Simulation summary

rVV10 run on Co3IrNi in Imm2, +2% biaxial strain in the (010) plane finished: volume = 12.1 Å³/atom
vdW-DF3-opt2 run on L12 TiPt3 in Pm-3m, -3% uniaxial strain along [110], other dimensions held (remark: doubtful) finished: density of states within about 0.2 eV of the Fermi level = 0.468 states/eV per atom, mean Fermi velocity = 2.467 10⁵ m/s
EV93 run on BiMn2Na3O6 in C2, +0.75% biaxial strain in the (001) plane (remark: doubtful) finished: hole mass (harmonic mean over directions) = 1.937 m_e
HSE12 run on CaCoNiGe2 in P42/mmc finished: density of states within about 0.2 eV of the Fermi level = 0.342 states/eV per atom, spin polarisation near the Fermi level = 4.94 %, largest spin moment on one atom = 1.823 μB